Computed values

compound & symmetry & case & method & bond length N-Al (at the defect, 64-site cell, one k-point) [Å] \\
\hline
diamond-cubic Ge & Fd-3m & complex of a nitrogen substitutional and an aluminum substitutional, exp. lattice, q = 0, C3v & HSE & 2.019 \\